Computed values

Ba4CoFeN4 [Cm] by DFT (r2SCAN) → ΔHf -0.61 eV/atom
BaHfAl [Cmcm] by DFT-PBEsol → ΔHf -0.24 eV/atom
Y2MoO5(O2) [P21] by r2SCAN+rVV10 → ΔHf -2.86 eV/atom
Sr5O4 [Pmmn] by DFT (r2SCAN) → ΔHf -2.61 eV/atom
Ba2AgSbO5 [Cmmm] by DFT (r2SCAN) → ΔHf -2.07 eV/atom
HoGaAl [Cmcm], no spin by DFT (r2SCAN) → ΔHf -0.63 eV/atom
Bi4Ir3O12 [P21/c], no spin by r2SCAN+rVV10 → ΔHf -1.15 eV/atom
Mn3IrCu8Te2 [R-3m] by DFT (r2SCAN) → ΔHf 0.02 eV/atom
InSnSiSb [Pc] by r2SCAN+rVV10 → ΔHf -0.05 eV/atom
Sr5ZnSb4 [R3], no spin by DFT (r2SCAN) → ΔHf -1.12 eV/atom
N3S3Cl3 [P21/m] by HSE06+D3 → ΔHf 0.24 eV/atom
NaNbO3 [Pbcm] by DFT (r2SCAN) → ΔHf -2.61 eV/atom; vs observed: NaNbO3 (orthorhombic, Pbcm): formation enthalpy -1287 kJ/mol (298 K)
Ca4MgAgSi2 [I4/mcm] by DFT (r2SCAN) → ΔHf -0.40 eV/atom
Cu5NbO4 [Immm] by DFT (r2SCAN) → ΔHf -0.98 eV/atom
FeScGaIrO6 [P31m] by DFT (r2SCAN) → ΔHf -2.02 eV/atom
Mo3N4 [Cmcm] by DFT (r2SCAN) → ΔHf -0.54 eV/atom